1. β-lead(II) oxide [#57], free-standing 2D crystal, 1L: r2SCAN+rVV10 formation energy -1.20 eV/atom
2. Mg2SnSiN4 [#7]: LDA (remark: doubtful: it includes the strain energy of another functional's geometry) formation energy -1.04 eV/atom
3. Janus PtSSe [P3m1]: rev-vdW-DF2 (remark: doubtful: it includes the strain energy of another functional's geometry) formation energy -0.41 eV/atom
4. ordered HgS0.5Se0.5 [#156]: r²SCAN formation energy -0.23 eV/atom